[ωB97M-V/SMD//B3LYP-D4 with 12 explicit outer waters plus a DLPNO-CCSD(T) correction found without them] ligand-exchange equilibrium [Pt(C2H7NO)(H2O)2]²⁺ + C2H7NO ⇌ [Pt(C2H7NO)2]²⁺ + 2 H2O in water, ligand, in any protonation state: ethanolamine (remark: the same calculation in ωB97M-V/SMD missed its lab check; the method's mean absolute error on like measurements is 2.3 log units): log10 K_assoc at T = 25 °C = 14.1
[harmonic transition-state theory on RPBE//rev-vdW-DF2] reaction C2* → 2 C* on Ru/Si-terminated CsCl-type RuSi(110) precovered with 12.3 Si per nm², 0.97 nm² cell (remark: the surface itself rearranges; the saddle has no imaginary mode on a rigid slab): log10 k_fwd (s⁻¹) at 200 °C = -4.1, log10 k_fwd (s⁻¹) at 300 °C = -1.1, log10 k_fwd (s⁻¹) at 400 °C = 1.0
[r2SCAN on r2SCAN+rVV10 geometries] pristine p(2×2)-reconstructed Ge(100) with buckled dimers, surface Ge atom (bonded to 3 Ge, and to Si of the adsorbate; 0.4 Å below the adsorbate-free surface's top heavy atom) beside reacted SiH3Cl (split into SiH3 (on Ge) and Cl (on Ge)), coverage 0.78 per nm² (remark: other products may be lower): ground-state partial charge on Ge from Bader analysis = -0.15 e, Ge Bader charge (core-hole state, incl. hole charge) = -0.64 e
[RPBE] adsorbed Sb 4-mer on O-modified W(110) (2×1 adlayer, θ = 1/2, threefold-coordinated sites), unreacted with the surface (remark: the same calculation in r2SCAN+rVV10 missed its lab check; a larger cell may hold a lower, longer shape; the flat form isn't level): energy of the heaped or upright form relative to the flat-lying form = 0.34 eV
[r2SCAN+rVV10//rev-vdW-DF2] decomposition of SiH3Cl* to SiH2Cl* + H* over Ni/Si-terminated NiSi(111) in the presence of coadsorbed CH2CHCH2 (1.7 nm⁻²), 1.16 nm² cell (remark: the same calculation in rev-vdW-DF2 missed its lab check on clean surfaces' barriers; the barrier may be too low, as DFT didn't follow the whole path): intrinsic activation energy of the surface step, from the adsorbed reactant = 0.01 eV, reverse activation barrier from the separately adsorbed products = 1.22 eV, apparent activation barrier, referenced to the gas-phase reactant = -0.62 eV
[r2SCAN meta-GGA] cubic AlN [F-43m], in tension along [100], other stresses relaxed (remark: past the first instability in r2SCAN): true tensile stress σ at ε = 37.5% = 94.1 GPa, true tensile stress σ at ε = 40% = 96.3 GPa, true tensile stress σ at ε = 42.5% = 97.7 GPa, true tensile stress σ at ε = 45% = 98.5 GPa, true tensile stress σ at ε = 47.5% = 98.4 GPa, true tensile stress σ at ε = 50% = 97.6 GPa
[HSE06 on r2SCAN+rVV10 geometries] polar o-Hf0.5Zr0.5O2 with 6.25% of the cations replaced by Lu and 1.56% of the O sites left vacant as compensation, (001) film at 0% biaxial strain, one quasi-random Hf15Zr15Lu2O63 cell, uniform polarization reversal with the polar and spacer layers swapping roles (remark: not checked against measurements): ferroelectric switching barrier = 48.4 meV per formula unit
[r2SCAN+rVV10] CoCp2 adsorbed on fluorinated rutile SnO2(110), with 4.7 terminal F and 4.7 bridging F per nm², coverage 0.78 per nm², intact (remark: a self-trapped state could be lower; the gap nearly closes, so it's sensitive to the cell and method): net Bader charge of the adsorbate = 0.97 e, vacuum energy level shift on adsorption = -3.81 eV, magnitude of the net Hirshfeld spin moment on the adsorbate = 0.00 Bohr magnetons
[HSE06 hybrid DFT] V_O + N near the SiO2/GaN(1-100) interface, 0.7 Å into the amorphous SiO2 from interface 1 (remark: one site in one model; the defect moves or rebonds away from this site; includes a wider rearrangement of the stack; this method missed its lab check): defect transition level (+2/+1) above E_V of GaN = 0.17 eV, defect transition level (+1/0) above E_V of GaN = 0.35 eV
[RPBE//rev-vdW-DF2] surface reaction cyclo[CH(SiI3)CHCHCHCH]* → (Cp)* + SiI3* over the (131) surface of C54-type TiSi2, Si/Ti-terminated, axis setting a < b < c (remark: not checked against measurements): energy change of the surface reaction, each species adsorbed on its own = -2.30 eV
[DFT (PBEsol)] isolated Pd adatom at the B-type step (triangular microfacet) on Ag(111): adatom energy at the step bottom relative to the terrace = -0.830 eV
[r2SCAN meta-GGA] rutile O2Ti, Hg at the Ti position (Hg_{Ti}), net spin 0 μB at charge 0 and 1 μB at charge -1, in a metastable form at charge 0 (remark: one charge is never the lowest (negative U); depends on the cell's size; this method missed its lab check): (0/−) charge transition level above the VBM = 0.26 eV, (0/−) charge transition level below the CBM = 1.96 eV
[r2SCAN ΔSCF] amorphous Ga-Zn oxide (Ga:Zn = 1:2), O atom (neighbours Ga at 1.87 Å (which has 4 O), Ga at 1.91 Å (4 O), Ga at 2.01 Å (5 O), Zn at 2.37 Å (4 O); 2.94 Å from the defect) at an O vacancy (charge 0; the missing O was bonded to 1 Ga and 2 Zn; nearest metals Ga at 1.5 Å, Zn at 1.5 Å, Zn at 1.9 Å, Ga at 3.0 Å and Zn at 3.3 Å) (remark: not checked against measurements; a learned potential made the glass): O 1s chemical shift in binding energy, referenced to the average of all O sites in the defect-free film = 0.64 eV
[r2SCAN-D4//ωB97X-D3(BJ)] gas-phase dissociation IrCp(vtms)(CO) → IrCp(vtms) + CO, vtms: vinyltrimethylsilane (remark: not checked against measurements): bond dissociation energy D_0 = 2.54 eV
[DFT-LDA] anatase TiO2 co-doped with 2 Y and 1 W on Ti sites per 8 formula units, lowest arrangement found, stress-free, space group P1, the ideal anatase cell's axes a ≤ b (remark: the same calculation in r2SCAN+rVV10 missed its lab check; the anatase cell is partly reconstructed; the cell is polar, so this may be a frozen ferroelectric's response): soft-mode fraction of the ionic dielectric constant along a = 0.12
[DFT (PBEsol)] Ta-site-substituted KTaO3 in the perovskite structure (2 Nb per 8 f.u.), one quasi-random cell, stress-free, space group Cm, pseudocubic axes a ≤ b ≤ c (remark: not checked against measurements): unit-cell edge length a = 3.988 Å, unit cell parameter b = 3.988 Å, c-axis lattice constant = 3.993 Å, formula unit volume V_fu = 63.50 Å³, average bond angle at anions shared by neighboring octahedra = 176.9 degrees
[r2SCAN meta-GGA] polar orthorhombic ZrO2 with Ti substituting for 12.5% of the cations, (001) film at 0% biaxial strain, one quasi-random Zr28Ti4O64 cell, uniform polarization reversal through the tetragonal structure (remark: not checked against measurements): energy offset of the reversed-polarization state from the starting state, without dopant migration = 6.7 meV per formula unit, P_s along c (ΔP/2) = 45.5 μC cm⁻²
[r2SCAN+rVV10] bare (11-20) face of 4H-SiC, surface C atom (bonded to 3 Si, and to C of the adsorbate; 0.1 Å above the adsorbate-free surface's top heavy atom) beside intact adsorbed pyridine, coverage 0.93 per nm²: minimum C–Si bond length = 1.85 Å, longest C-Si bond distance = 1.99 Å, C–C_ads bond length = 1.63 Å
[r2SCAN+rVV10] Li-Ta codoped zincblende AlN with 12.5% and 12.5% of the cations replaced, respectively, stress-free, one quasi-random Al36Li6Ta6N48 cell: V/N_cation = 21.93 Å³
[r2SCAN ΔSCF on r2SCAN+rVV10 geometries] pristine β-Ga2O3(010), F atom (bonded to Mo; F-Mo 1.86 Å) of intact adsorbed MoF6, coverage 0.73 per nm² (remark: its lab check passed, but had no case like this; the surface is metastable, as it has a lower form; partly dissociated, with a bond stretched by over 18%; at best metastable, as a reacted form is lower; a bond of the surface opens; less sure, as electrons probably drifted into a level that the hole pulls down): BE(F 1s) relative to E_vac of the surface prior to adsorption (single-line experimental calibration) = 689.90 eV
[RPBE ΔSCF on r2SCAN+rVV10 geometries] H-covered Ru(0001) (θ = 1 ML, fcc sites), I atom (in a molecule with no bond to the surface; bonded to Hf; one of 4 alike) of intact adsorbed HfI4, coverage 0.99 per nm² (remark: its lab check passed, but had no case like this; a charge-transfer final state, so the main line may lie higher): E_B(I 3d5/2) (E_F = 0, calibrated to one experimental line) = 620.12 eV
[HSE06 on r2SCAN geometries] amorphous ternary oxide containing indium and zinc in a mole ratio of 1 to 1, In atom (bonded to 6 O at 2.11 to 2.40 Å), defect-free, quenched sample 5 (remark: such values missed their lab check, which had only other elements; a learned potential made the glass): quadrupole coupling constant C_Q of ¹¹⁵In = -218 MHz
[HSE06 hybrid DFT] cubic Y2O3 [Ia-3], Ge on Y's site next to interstitial O, charge +2, spin 1/2, on the Y site with 6 O at a mean 2.28 Å, about C1 symmetry, nucleus: O with 3 Y at 2.26 to 2.35 Å and 1 O at 2.58 Å, with the most spin: Fermi contact hyperfine coupling a_iso of ¹⁷O = -42.2 MHz, axial component of the ¹⁷O hyperfine tensor, (A∥ − A_iso)/2 = -123 MHz, quadrupolar coupling constant χ of oxygen-17 = -14.7 MHz, η = 0.06, spin density integrated over the atom's Voronoi cell = 0.834 electrons, s-orbital spin population in the atom's PAW sphere = 0.011 electrons
[DFT (PBEsol)] a single Fe adatom at a close-packed step of V(110) (remark: the adatom is metastable, as it's lower once it enters or rearranges the surface; functionals disagree on its spin): adatom energy at the step bottom relative to the terrace = -0.705 eV
[r2SCAN meta-GGA] yttrium at the Σ3 (110) twist boundary in body-centered cubic molybdenum, one solute atom per 0.84 nm² (remark: only its sign was checked against measurements): Rice-Wang change in work of separation per solute atom, solute at its most stable site on either fracture surface (negative if embrittling) = -2.62 eV, segregation-induced change in ideal work of fracture per unit area, solute at its most stable site on either fracture surface = -0.50 J/m²
[harmonic transition-state theory on RPBE//rev-vdW-DF2] surface dissociation of PtO(cod)* into PtO* and cod* on Pt(111), cod: 1,5-cyclooctadiene (remark: a much lower path may exist; DFT didn't follow the whole path): log10 k_fwd (s⁻¹) at 200 °C = -12.9, log10 k_fwd (s⁻¹) at 300 °C = -8.4, log10 k_fwd (s⁻¹) at 400 °C = -5.3, log10 of the reverse reaction rate per site in s⁻¹ at unit coverages and 300 °C = 0.2
[RPBE on rescaled r2SCAN geometries] tetragonal Al3Ru2 [I4/mmm], V_Ru–B complex, B next to 4 Ru and 1 Al, one Al atom moved from its own site to a site of Ru, including the vacancy's formation, B taken from B2H6 with release of H2, removed Ru referred to the pure element (remark: not checked against measurements): E_sol (no ZPE) = 2.30 eV, solution energy E_sol with r²SCAN ZPE = 1.97 eV
[HISS] O vacancy near the interface of an amorphous HfO2 layer on a MoS2 monolayer, 3.1 Å into the amorphous HfO2 from interface 1, total charge +2, reaction: among the atoms of H in the O vacancy + H on a nearby anion, a step that breaks O-H and forms Hf-H, O-H and O-H (remark: one path at one site in one model; a more direct path may be much lower; not checked against measurements): E_TS − E_IS = 1.89 eV, reverse reaction barrier = 1.52 eV
[HSE06 hybrid DFT] zinc blende GaP [F-43m], Mg at the Ga position next to H at an interstitial site (Mg_{Ga}–H_{i}), charge -1, spin 1/2, about Cs symmetry, nucleus: Ga with 4 P at 2.35 to 2.36 Å, 3.87 Å from the atom with the most spin (remark: this charge is never the stable one; the isotropic part lacks core polarization): isotropic hyperfine parameter a(⁶⁹Ga) = 126 MHz, axial hyperfine coupling constant b of ⁶⁹Ga (with A∥ = a + 2b) = 5.15 MHz
[PBEsol ΔSCF on r2SCAN+rVV10 geometries] GaN(0001), with OH on three in four of the top Ga atoms and H2O on the rest, C atom (in C2H6Al; bonded to 3 H and Al; one of 2 alike) of the adsorbed product of the step O-H* + AlMe3 → O-AlMe2* + CH4, coverage 0.95 per nm² (remark: its lab check passed, but had no case like this; the slab has an unscreened polarization field; the surface is metastable, as it has a lower form; the slab's own field lowers the top's lines by roughly 0.2 eV against the substrate's; the product may have lower forms): BE(C 1s) relative to E_vac of the surface prior to adsorption (single-line experimental calibration) = 287.98 eV
[r2SCAN meta-GGA] amorphous multicomponent oxide with In, Ga and Zn cations in a mole ratio of 1:3:6, O atom (bonded to 1 Ga and 2 Zn; 2.90 Å from the defect) at interstitial H (charge +1; as a hydroxyl; nearest metals Zn at 2.3 Å, Ga at 2.5 Å, Ga at 2.6 Å, Zn at 2.7 Å and Ga at 3.1 Å) (remark: such values missed their lab check; a learned potential made the glass): C_Q(¹⁷O) = 4.60 MHz, quadrupole asymmetry parameter η = 0.36
[RPBE] 4-atom zinc nucleus on the clean ZrN(100) surface, lowest form found, unreacted with the surface (remark: the same calculation in r2SCAN+rVV10 missed its lab check; the program warned about an electronic state): cluster binding energy per atom vs. separated adatoms on the surface (positive = bound) = 0.21 eV, energy cost of splitting off one atom as an isolated adatom = 0.34 eV, energy per atom above the bulk-metal reference = 0.40 eV, binding energy per atom relative to free atoms (positive = bound) = 0.34 eV, E_frag (2 + 2 atoms, fragments adsorbed) = 0.48 eV